crystal	space group	case	functional	lattice constant a [Å]	lattice constant c [Å]	mean distance from the doped site to its 9 nearest neighbours [Å]	change in volume per atom [%]
Mn2P	P-62m	B substituting for P (site 1 of 2), 11.1% B	DFT-PBE	6.028	3.240	2.285	-2.002